Simulation summary

La-Y-Cu compound LaYCu2 (Amm2, No. 38), on the lattice of LaYPd2
functional: r2SCAN meta-GGA
near-Fermi-level density of states (DOS, window half-width ≈ 0.2 eV): 0.807 states/eV per atom
Fermi velocity averaged over the Fermi surface: 2.943 10⁵ m/s
direction-averaged Drude plasma frequency: 3.253 eV
orientation-averaged ρλ product: 17.80 10⁻¹⁶ Ω m²

IrSF (P3m1, No. 156), at 6 GPa
functional: vdW-DF-C09
remark: without LO-TO splitting
top zone-centre optical mode: 479 1/cm